Computed values

Calculations on SrYCu2 [Amm2] with r2SCAN meta-GGA yield a hyperbolic window width of 0.00 eV and an average interband ε₂ between 800 and 2500 nm of 44.
With r2SCAN+rVV10, we obtain for rhodium sulfide (RhS₄) [P2₁/c] a hyperbolic window width of 0.00 eV and an average interband ε₂ between 800 and 2500 nm of 9.0.
With r2SCAN meta-GGA, we obtain for intermetallic Y₂Pt₂Zn₁₅ [R3̄m] a hyperbolic window width of 0.00 eV and an average interband ε₂ between 800 and 2500 nm of 57.
With r2SCAN meta-GGA, we obtain for intermetallic Ca₂Ga₃ [Fdd2] a hyperbolic window width of 0.00 eV and an average interband ε₂ between 800 and 2500 nm of 40.